According to DFT (PBEsol), LaAl2Si2 in P-3m1 (+1% biaxial strain in the (0001) plane) (remark: without LO-TO splitting) has a maximum zone-center phonon frequency (no LO-TO splitting) of 359 cm^-1.